Calculated properties

With r²SCAN, we obtain for trigonal LiZr$_{36}$ [P$\bar{3}$m1] (spin-unpolarized) an average volume per atom of 23.3 Å^3/atom.
With r²SCAN, we obtain for TmAlSi [Cmcm] an average volume per atom of 18.8 Å^3/atom.